First-principles data

Compound, Functional, Remark, Result
"cubic CdS (110) grown on AlInAs2 (100) [zincblende (110)], lattice match 3", r²SCAN+rVV10, this method missed its lab check, barrier height for holes going from CdS to AlInAs2 -1.07 eV; barrier height for electrons going from AlInAs2 to CdS -0.69 eV
tetragonal HfO2 (001) grown on Sr3V2O8 (01-12), r²SCAN+rVV10 with HSE06 band edges, -, barrier height for holes going from HfO2 to Sr3V2O8 0.41 eV; barrier height for electrons going from Sr3V2O8 to HfO2 1.48 eV
Ba3As14 (001) grown on Ba2ZnAs2 (010), r²SCAN+rVV10 with HSE06 band edges, -, barrier height for holes going from Ba3As14 to Ba2ZnAs2 -0.58 eV; barrier height for electrons going from Ba2ZnAs2 to Ba3As14 0.07 eV
LiAlGe (110) grown on ferroelectric orthorhombic HfO2 (110), r²SCAN+rVV10 with HSE06 band edges, -, barrier height for holes going from LiAlGe to HfO2 4.38 eV; barrier height for electrons going from HfO2 to LiAlGe -1.34 eV
AgLaOS (001) grown on ZrOS (100), r²SCAN+rVV10 with HSE06 band edges, -, barrier height for holes going from AgLaOS to ZrOS 0.63 eV; barrier height for electrons going from ZrOS to AgLaOS -0.45 eV
"P-4m2 AlGaAs2(100) [zincblende (110)] on P-4m2 InGaAs2(112) [zincblende (110)], fit 3", r²SCAN+rVV10, not checked against measurements, barrier height for holes going from AlGaAs2 to InGaAs2 -0.39 eV; barrier height for electrons going from InGaAs2 to AlGaAs2 0.75 eV
Ba2OTe (001) grown on CaF2 (110), r²SCAN+rVV10 with HSE06 band edges, -, barrier height for holes going from Ba2OTe to CaF2 4.95 eV; barrier height for electrons going from CaF2 to Ba2OTe -2.13 eV
Pnma SrSnO3(001) on P-4m2 Ga2AsP(100) [zincblende (110)], r²SCAN+rVV10 with HSE06 band edges, -, barrier height for holes going from SrSnO3 to Ga2AsP -3.44 eV; barrier height for electrons going from Ga2AsP to SrSnO3 -1.63 eV
YNiBi (110) grown on cubic C (110), r²SCAN+rVV10 with HSE06 band edges, -, barrier height for holes going from YNiBi to C 1.34 eV; barrier height for electrons going from C to YNiBi -3.75 eV
LaOCl (001) grown on SiO2 (100) (P41212), r²SCAN+rVV10 with HSE06 band edges, -, barrier height for holes going from LaOCl to SiO2 1.13 eV; barrier height for electrons going from SiO2 to LaOCl -0.82 eV
"GaSb (110) grown on InGaAs2 (100) [zincblende (110)], lattice match 3", r²SCAN+rVV10 with dielectric-dependent hybrid r²SCAN band edges, this method missed its lab check, barrier height for holes going from GaSb to InGaAs2 0.59 eV; barrier height for electrons going from InGaAs2 to GaSb 0.58 eV
cubic ZnS (110) grown on Cu2O (110), r²SCAN+rVV10 with HSE06 band edges, this method missed its lab check, barrier height for holes going from ZnS to Cu2O -1.18 eV; barrier height for electrons going from Cu2O to ZnS 0.27 eV
SrBi2O4 (100) grown on CrN (100), r²SCAN+rVV10 with HSE06 band edges, -, barrier height for holes going from SrBi2O4 to CrN -1.39 eV; barrier height for electrons going from CrN to SrBi2O4 0.52 eV
F-43m AlAs(110) on Cmc21 Bi2GeO5(100), r²SCAN+rVV10 with HSE06 band edges, -, barrier height for holes going from AlAs to Bi2GeO5 2.55 eV
Cmce P(010) on P21/c LaTaO4(100), r²SCAN+rVV10 with HSE06 band edges, -, barrier height for holes going from P to LaTaO4 2.52 eV; barrier height for electrons going from LaTaO4 to P -2.09 eV
GaAs (110) grown on AgInS2 (110), r²SCAN+rVV10, not checked against measurements, barrier height for holes going from GaAs to AgInS2 0.64 eV; barrier height for electrons going from AgInS2 to GaAs 0.78 eV
Fm-3m CaF2(110) on Pm-3m Sr3BiN(110), r²SCAN+rVV10 with HSE06 band edges, -, barrier height for holes going from CaF2 to Sr3BiN -7.15 eV; barrier height for electrons going from Sr3BiN to CaF2 1.62 eV
K3Sb (0001) grown on MoSe2 (0001), r²SCAN+rVV10 with HSE06 band edges, -, barrier height for holes going from K3Sb to MoSe2 1.00 eV; barrier height for electrons going from MoSe2 to K3Sb 0.47 eV
P42/mnm MnO2(101) on R-3 MnTiO3(0001), r²SCAN+rVV10 with HSE06 band edges, -, barrier height for holes going from MnO2 to MnTiO3 -0.53 eV; barrier height for electrons going from MnTiO3 to MnO2 -2.11 eV
CuGaTe2 (110) grown on Cs2ZrCl6 (110), r²SCAN+rVV10 with HSE06 band edges, -, barrier height for holes going from CuGaTe2 to Cs2ZrCl6 3.24 eV; barrier height for electrons going from Cs2ZrCl6 to CuGaTe2 -0.49 eV
Er2O2Se (01-11) grown on LaCuOSe (101), r²SCAN+rVV10 with HSE06 band edges, 4f levels left out, barrier height for holes going from Er2O2Se to LaCuOSe -0.14 eV; barrier height for electrons going from LaCuOSe to Er2O2Se 0.21 eV
OsP2 (010) grown on MoSe2 (0001), r²SCAN+rVV10 with HSE06 band edges, -, barrier height for holes going from OsP2 to MoSe2 -0.66 eV; barrier height for electrons going from MoSe2 to OsP2 -0.68 eV
P-4m2 AlInAs2(001) [zincblende (100)] on Pnma Li3PO4(101), r²SCAN+rVV10 with HSE06 band edges, -, barrier height for holes going from AlInAs2 to Li3PO4 3.94 eV; barrier height for electrons going from Li3PO4 to AlInAs2 -2.63 eV
Sr2PdO3 (001) grown on cubic CdS (110), r²SCAN+rVV10 with HSE06 band edges, -, barrier height for holes going from Sr2PdO3 to CdS 0.59 eV; barrier height for electrons going from CdS to Sr2PdO3 0.51 eV